Simulation summary

According to HSE06 on r2SCAN geometries, an O atom (bonded to 1 In, 1 Ga and 1 Zn; 2.97 Å from the defect) at an O vacancy (charge +2; the missing O was bonded to 2 Ga and 1 Zn; nearest metals Zn at 1.9 Å, Ga at 2.1 Å, Ga at 2.7 Å, In at 3.6 Å and Ga at 3.8 Å) in non-crystalline InGaZnO4 (remark: such values missed their lab check; a learned potential made the glass; includes a lasting rearrangement of the glass) has a ¹⁷O C_Q of 4.94 MHz.